Computed values

Task: estimate the r2SCAN result for SnS-type Janus monolayer SnSiSe2 having Si–Se atoms on the top face and Sn–Se atoms on the bottom face (polar initial guess, then relaxed) (remark: not checked against measurements; another form is lower than the polar one).
Answer: length of the armchair lattice vector 4.949 Å, zigzag lattice parameter a_zz 3.774 Å, thickness between the outermost atomic planes 2.76 Å, off-centre shift of the cations in the armchair direction 0.702 Å and voltage of the top-side vacuum with respect to the bottom-side vacuum -0.883 V